r²SCAN+rVV10 predicts that a shorted capacitor of tetragonal (P4mm) PbTiO3 (001) between Co-ended CoAl(001) electrodes (16 cation planes thick, ending in TiO2 below and PbO above, CsCl-type CoAl strained to fit the film, abrupt single-domain model, polarized away from the top interface, planes counted from the interface that the polarization points away from) (remark: not checked against measurements) has a mean Bader charge per cation in cation plane 13 of 1.43 e, a mean Bader charge per cation in cation plane 14 of 2.29 e, a mean Bader charge per cation in cation plane 15 of 1.43 e and a mean Bader charge per cation in cation plane 16 of 1.97 e.

r²SCAN+rVV10 gives a polar tetragonal (P4mm) PbZr0.5Ti0.5O3(001) slab between the (001) faces of two short-circuited aluminum electrodes (16 cation planes thick, ending in (Zr,Ti)O2 below and PbO above, ordered alloy, fcc Al strained to fit the film, abrupt single-domain model, polarized toward the top interface, planes counted from the interface that the polarization points away from) (remark: not checked against measurements; an electrode reconstructed) a mean Bader charge per cation in cation plane 13 of 2.45 e, a mean Bader charge per cation in cation plane 14 of 1.39 e, a mean Bader charge per cation in cation plane 15 of 2.47 e and a mean Bader charge per cation in cation plane 16 of 0.50 e.

r²SCAN+rVV10 gives a polar tetragonal (P4mm) KNbO3(001) slab between the (001) faces of two short-circuited silver electrodes (17 cation planes thick, ending in NbO2, fcc Ag strained to fit the film, started as one domain, polarity named as it started, planes counted from the interface that the polarization points away from) (remark: not checked against measurements; the film split into two opposed domains, so its polarization and field are only means) a mean Bader charge per cation in cation plane 13 of 2.80 e, a mean Bader charge per cation in cation plane 14 of 0.83 e, a mean Bader charge per cation in cation plane 15 of 2.79 e, a mean Bader charge per cation in cation plane 16 of 0.83 e and a mean Bader charge per cation in cation plane 17 of 2.68 e.